When bromine at the nitrogen position (Br_N) in zinc-blende BN is calculated with G₀W₀@r²SCAN + r²SCAN relaxation energies (remark: an unsure finite-size correction; the host's gap may be too narrow; not converged with the cell's size; not checked against measurements), the transition level ε(2+/+) measured from the VBM is 5.01 eV.